## CuRuY (Imma)
PET-OMat-S (machine-learned potential) results
remark: without LO-TO splitting
highest Γ-point phonon frequency: 246 cm⁻¹

## In<sub>6</sub>Ir (P4/mmm), (110) plane strained biaxially by +3%
PBEsol results
remark: without LO-TO splitting
highest Γ-point phonon frequency: 163 cm⁻¹

## calcite-type ScBO<sub>3</sub>
PBEsol results
remark: without LO-TO splitting
highest Γ-point phonon frequency: 1216 cm⁻¹

## HfTi3CN3 (Pm-3m)
LDA results
remark: without LO-TO splitting
highest Γ-point phonon frequency: 634 cm⁻¹